Simulation summary

Formula & Space group & System & Theory & out-of-plane strain ε$_{⊥}$ for the (11$\bar{2}$0) orientation [%] \\
\hline
hcp Y & No. 194 & -1.5% biaxial strain in the (11-20) plane & GGA-PBEsol & 1.010 \\